Calculated properties

Calculations on TaWMo [I4mm] with r2SCAN+SOC yield a density of states N(E) averaged over approximately E_F ± 0.2 eV of 0.381 states/eV per atom and a mean Fermi speed of 7.595 10⁵ m/s.
With rev-vdW-DF2, we obtain for La5As4Bi (110) [I4/mmm] (9.3-Å-thick slab) a density of states N(E) averaged over approximately E_F ± 0.2 eV of 0.084 states/eV per atom.